Within HSE06, CsSnP3 (space group R-3m) is found to have a calculated energy gap of 1.92 eV.